Simulation summary

GePb<sub>3</sub>Sn<sub>2</sub> (Imm2); r²SCAN; volume: 36.3 Å3/atom